DFT results

LaNiGa3 intermetallic (I-4m2, no. 119)
functional: MACE-MPA-0 (machine-learned potential)
volume: 19 Å³ per atom

tantalum niobium vanadium nitride (TaNb2VN4) (P-6m2, no. 187), neutral vanadium vacancy (Vac(V)), 32-atom cell
functional: PBEsol+DMFT
largest lasting moment of a d shell in the paramagnet: 0.503 μB
largest instantaneous moment of a d shell: 1.741 μB

PdAu2Sn6 intermetallic (C2/m, no. 12), (100)-oriented surface, 20.2 Å film
functional: DFT (r2SCAN)
mean distance to the nearest neighbour: 2.755 Å
distance between the film's outermost nuclei: 19.63 Å
shortest distance between two atoms: 2.669 Å

Fe3Pt4Ni2 intermetallic (C2/m, no. 12), (100)-oriented surface, 7.8 Å film
functional: DFT (r2SCAN)
remark: doubtful: the result may have an error that comes from the set-up or the analysis
largest spin moment on one atom: 3.318 μB

strontium copper nickel fluoride (SrCuNiF6) (C2, no. 5)
functional: HISS
theoretical band gap: 5.9 eV

ordered Hg0.4Mg0.6Se0.6Te0.4 (Cm, no. 8)
functional: DFT (LDA)
theoretical band gap: 0.5 eV

cubic BaF2, substitutional lutetium on the barium site (Lu(Ba)), 1 in 8
functional: DFT (r2SCAN)
substitution energy: 1.8 eV

Cs2SiH2F4 (010) (C2/m, no. 12), 11.8 Å film
functional: N12-SX
electron affinity: 1.5 eV

ordered Ge0.5Si2Sn0.5C2 (I-4, no. 82), neutral silicon-on-tin antisite (Si(Sn)), 40-atom cell, from the pure elements
functional: hybrid DFT (HSE06)
formation energy: -1.0 eV

In4Ga2PAs5 (P1, no. 1), neutral indium vacancy (V(In)) (site 1 of 4), 36-atom cell
functional: hybrid DFT (HSE06)
theoretical widest gap near the Fermi level: 0.523 eV
theoretical gap between filled and empty levels: 0.000 eV

IrRhAl2 intermetallic (Fm-3m, no. 225), (110)-oriented surface, 4.2 Å film
functional: DFT-PBEsol
theoretical band gap: 0.0 eV

strontium nickel phosphide (SrNi2P2) (I4/mmm, no. 139), (100)-oriented surface, 3.9 Å film
functional: HISS
theoretical smallest direct gap: 1.077 eV

ordered Hf0.2Ti0.8N (010) (Immm, no. 71), 6.4 Å film
functional: DFT (r2SCAN)
surface energy: 1.5 J/m²

LuPdSn (P31m), neutral Pd vacancy (next to 3 Lu and 6 Sn), 27-atom cell
functional: HSE03
density of states within about 0.4 eV of the Fermi level: 0.357 states/eV per atom

SrMgAgAl2 intermetallic (Imm2, no. 44), neutral magnesium-on-strontium antisite (Mg(Sr)), 25-atom cell
functional: DFT (r2SCAN)
density of states within about 0.4 eV of the Fermi level: 0.440 states/eV per atom

titanium rhodium silicide (Ti2Rh5Si) (Pbam, no. 55), neutral rhodium-on-silicon antisite (Rh(Si)), 32-atom cell
functional: OFR2
density of states within about 0.4 eV of the Fermi level: 0.553 states/eV per atom

Cs3MnH5 (I4/mcm), neutral Mn vacancy, 36-atom cell
functional: DFT (r2SCAN)
mean outward shift of the defect site's first shell of neighbours: 0.409 Å
largest shift of a host atom: 0.806 Å

PtSeTe (010) (P2_1/m, no. 11), 5.9 Å film
functional: DFT-PBEsol
remark: doubtful
density of states within about 0.2 eV of the Fermi level: 0.459 states/eV per atom

cesium yttrium thallium selenide (CsY2TlSe4) (P-6m2, no. 187), (11-20)-oriented surface, 4.1 Å film
functional: HSEsol
theoretical band gap: 3.2 eV

TiMo2NbC4 (C2/m)
functional: DFT-PBEsol
remark: without LO-TO splitting
highest zone-center phonon: 715 cm⁻¹

calcium manganese gallium oxide (Ca2MnGaO5) (Cm, no. 8), substitutional nitrogen on the oxygen site (N(O)) (next to 1 Ga), 1 in 20
functional: DFT (LDA)
density of states within about 0.4 eV of the Fermi level: 0.085 states/eV per atom
spin polarisation near the Fermi level: 94.28 %
net spin moment of the cell: 15 μB
largest spin moment on one atom: 3.753 μB

Zr3CoPtNiAl3 (P3, no. 143), neutral zirconium vacancy (V(Zr)), 27-atom cell
functional: hybrid DFT (HSE06)
density of states within about 0.4 eV of the Fermi level: 0.448 states/eV per atom

Cu4Tl3InTe8 (C2)
functional: DFT (r2SCAN)
theoretical band gap: 0.0 eV

vanadium nitride (V3N2) (R-3c, no. 167), neutral native nitrogen interstitial (N(i)), 40-atom cell
functional: hybrid DFT (HSE06)
density of states within about 0.4 eV of the Fermi level: 0.458 states/eV per atom

SrCo2GeP (I4mm, no. 107), neutral native cobalt interstitial (Co(i)), 25-atom cell
functional: hybrid DFT (HSE06)
density of states within about 0.4 eV of the Fermi level: 0.271 states/eV per atom

Mg2CuAs2O8 (P-1, no. 2), neutral oxygen vacancy (V(O)) (site 4 of 4), 26-atom cell, from the pure elements
functional: DFT-PBEsol
formation energy: 2.9 eV

3R-CuAlO2
functional: RS-DDH
theoretical widest gap near the Fermi level: 3.743 eV
theoretical gap between filled and empty levels: 3.743 eV

Mg3Pb3P2TeO14 (P321), As substituting for P, 1 in 4
functional: WC
theoretical widest gap near the Fermi level: 3.337 eV
theoretical gap between filled and empty levels: 3.337 eV
experimental value: undoped Mg3Pb3P2TeO14 (trigonal, P321): band gap = 4.96 eV

barium lanthanum rhodium oxide (Ba2LaRhO6) (Fm-3m, no. 225)
functional: DFT (r2SCAN)
magnetic moment: 0.2 μB per atom

ZrSnS2Se2 (Cm, no. 8)
functional: MACE-MPA-0 (machine-learned potential)
remark: doubtful: it includes the strain energy of another functional's geometry
formation energy: -0.9 eV per atom

copper iron sulfide (Cu3FeS4) (I-42m, no. 121), substitutional bismuth on the iron site (Bi(Fe)), 1 in 4
functional: DFT (r2SCAN)
density of states within about 0.4 eV of the Fermi level: 0.554 states/eV per atom
spin polarisation near the Fermi level: 29.32 %
net spin moment of the cell: 8.978 μB
largest spin moment on one atom: 3.419 μB

yttrium tungsten nitride (YWN3) (Ama2, no. 40), (010)-oriented surface, 21.7 Å film
functional: hybrid DFT (HSE06)
mean distance to the nearest neighbour: 1.944 Å
distance between the film's outermost nuclei: 20.07 Å
shortest distance between two atoms: 1.785 Å